cubic AgGaY2 in Fm-3m
functional: DFT-r2SCAN
rigidity modulus: 35 GPa
Young's modulus of elasticity: 90 GPa

CaFeO2 in P-421m
functional: r2SCAN+U+rVV10
rigidity modulus: 46 GPa
Young's modulus of elasticity: 120 GPa

cubic Mg4Pd5Sb4 in P-43m
functional: r2SCAN+rVV10
rigidity modulus: 39 GPa
Young's modulus of elasticity: 102 GPa

CsCl-type BiTh
functional: DFT-r2SCAN
rigidity modulus: 35 GPa
Young's modulus of elasticity: 91 GPa

rhombohedral BiKTe2 in R-3m
functional: DFT-PBEsol
rigidity modulus: 16 GPa
Young's modulus of elasticity: 39 GPa

triclinic Cd8Hg7S8Se8W in P1
functional: r2SCAN+rVV10
rigidity modulus: 11 GPa
Young's modulus of elasticity: 32 GPa

HgInPSe in Pmn21
functional: r2SCAN+rVV10
rigidity modulus: 21 GPa
Young's modulus of elasticity: 57 GPa

ThSi2 in P6/mmm
functional: DFT-r2SCAN
rigidity modulus: 51 GPa
Young's modulus of elasticity: 133 GPa

YPd2Si2 in I4/mmm
functional: r2SCAN+rVV10
rigidity modulus: 61 GPa
Young's modulus of elasticity: 161 GPa

tetragonal LaNi2P2 in I4/mmm
functional: DFT-r2SCAN
rigidity modulus: 51 GPa
Young's modulus of elasticity: 130 GPa

Ce4AsS3 in I4/mmm
functional: DFT-PBEsol
rigidity modulus: 53 GPa
Young's modulus of elasticity: 133 GPa

tetragonal Al3C4Y5 in P4/mbm
functional: DFT-r2SCAN
rigidity modulus: 79 GPa
Young's modulus of elasticity: 190 GPa

tetragonal Al2Co5Mn in I4/mmm
functional: DFT-r2SCAN
rigidity modulus: 114 GPa
Young's modulus of elasticity: 285 GPa

tetragonal Ta3W4 in I4/mmm
functional: DFT-r2SCAN
rigidity modulus: 113 GPa
Young's modulus of elasticity: 297 GPa

orthorhombic HfReTa in Imma
functional: DFT-r2SCAN
rigidity modulus: 96 GPa
Young's modulus of elasticity: 251 GPa

monoclinic rubidium tantalate in C2/m
functional: r2SCAN+rVV10
rigidity modulus: 29 GPa
Young's modulus of elasticity: 78 GPa

rhombohedral AsSnTe3 in R3m
functional: DFT-r2SCAN
rigidity modulus: 11 GPa
Young's modulus of elasticity: 30 GPa

tetragonal La4N5Th in I4/m
functional: DFT-r2SCAN
rigidity modulus: 72 GPa
Young's modulus of elasticity: 184 GPa

orthorhombic Ge7O16Pb in Immm
functional: DFT-r2SCAN
rigidity modulus: 122 GPa
Young's modulus of elasticity: 310 GPa

monoclinic Cd4S6Si in Cc
functional: r2SCAN+rVV10
rigidity modulus: 20 GPa
Young's modulus of elasticity: 52 GPa

monoclinic Hf2N3Y2 in C2/m
functional: DFT-PBEsol
rigidity modulus: 113 GPa
Young's modulus of elasticity: 276 GPa

Y20InSi11 in Amm2
functional: DFT-r2SCAN
rigidity modulus: 55 GPa
Young's modulus of elasticity: 131 GPa

monoclinic Bi4Cs2Se7 in P21/m
functional: DFT-r2SCAN
rigidity modulus: 16 GPa
Young's modulus of elasticity: 40 GPa

orthorhombic rubidium metavanadate in Pbcm
functional: r2SCAN+U
rigidity modulus: 14 GPa
Young's modulus of elasticity: 35 GPa

tetragonal ordered Ba0.25Sr0.75TiO3 in P4/mmm
functional: r2SCAN+U
rigidity modulus: 119 GPa
Young's modulus of elasticity: 293 GPa

monoclinic Na2O6TiU in P21/c
functional: DFT-r2SCAN
rigidity modulus: 72 GPa
Young's modulus of elasticity: 179 GPa

tetragonal AgPd3Zr8 in P4/mmm
functional: DFT-r2SCAN
rigidity modulus: 49 GPa
Young's modulus of elasticity: 129 GPa

orthorhombic lanthanum nickel carbide in Amm2
functional: DFT-r2SCAN
rigidity modulus: 83 GPa
Young's modulus of elasticity: 207 GPa

cubic O6Sc3V in Ia-3
functional: r2SCAN+rVV10
rigidity modulus: 86 GPa
Young's modulus of elasticity: 224 GPa

tetragonal BNb2 in I4/mcm
functional: DFT-r2SCAN
rigidity modulus: 157 GPa
Young's modulus of elasticity: 383 GPa

monoclinic C3Ta2V in C2/m
functional: DFT-PBEsol
rigidity modulus: 225 GPa
Young's modulus of elasticity: 549 GPa

monoclinic GeN2Sr in P21/c
functional: r2SCAN+rVV10
rigidity modulus: 34 GPa
Young's modulus of elasticity: 92 GPa